First-principles data

interstitial oxygen in the asymmetric (-5 -3 4)/(-3 2 1) boundary with 31° misorientation in θ-phase CuAl$_{2}$, site ranked 29 of 88 from the most stable by a learned potential, 0.91 solute atoms per nm²; RPBE (remark: not checked against measurements); ΔE$_{seg}$ relative to the lowest-energy bulk site in CuAl$_{2}$ (negative values favor segregation): 0.70 eV